{"formula": "α-quartz SiO2(0001) with a geminal silanol density of 9.7 nm⁻²", "case": "etch step (*O)SiF3 + HF(g) + MeOH(g) → *OH + CH3OH(g) + SiF4(g) (HF breaking the last Si-O back bond, with MeOH as the proton's relay; once the site has reacted with 1 HF), 1.44 nm² cell", "xc": "r²SCAN+rVV10", "length of the new O-H bond in the product [Å]": 0.98}